Computed values

[HSE] monoclinic Y3ONS2 (space group C2/m, monoclinic): calculated least direct gap = 3.38 eV, density = 4.44 g/cm³, energy above competing phases = 8 meV/atom
[r²SCAN] orthorhombic molybdenum tetraboride(110) slab (space group Immm, orthorhombic): surface energy = 2.05 J/m²
[isotropic Eliashberg theory in r2SCAN] orthorhombic Nb4ZnGa9 (space group Cmmm, orthorhombic), spin-orbit: if heavy: superconducting temperature by isotropic Eliashberg theory in r2SCAN, with any correction for spin-orbit coupling = 2.5 K
[r²SCAN] CuZnS2 (space group R3m), (01-15) surface: surface energy = 0.57 J/m²
[r2SCAN+rVV10] hexagonal hafnium oxysulfide (space group P6_3mc, hexagonal): calculated least direct gap = 2.55 eV
[ensemble Monte Carlo (on r2SCAN's valleys corrected by HSE06)] tetragonal In3GaP4 (space group I-42m, tetragonal): fall of the electrons' velocity between the field of its maximum and twice that field = 30 %, maximum drift velocity of electrons = 2.30 10⁷ cm/s, field at which electrons reach 90% of their maximum velocity = 9.1 kV/cm, electron mobility along the field by Monte Carlo = 4200 cm²/(V s), field at the electrons' peak velocity = 13 kV/cm, mean energy of electrons at 100 kV/cm = 0.787 eV
[r²SCAN] cubic palladium dioxide (space group Fd-3m, cubic): volume = 13.1 Å³ per atom
[r²SCAN] triclinic Zn6Mn5Ge3N14 (space group P1, triclinic) (remark: the magnetic order is undecided): largest atomic moment = 3.68 μB, magnetisation = 0.00 T
[r²SCAN] MgAl2SiO6 (space group R3): density = 3.95 g/cm³, energy above competing phases = 112 meV/atom, cohesive energy = 6.14 eV/atom
[r²SCAN] YVB4 (space group P6/mmm), (10-12) surface: work function = 3.64 eV
[r²SCAN] tetragonal Y5ZnSe4 (space group I4/m, tetragonal): bulk modulus = 73 GPa
[r²SCAN] orthorhombic GeBrF (space group Pna2_1, orthorhombic): bulk modulus = 9 GPa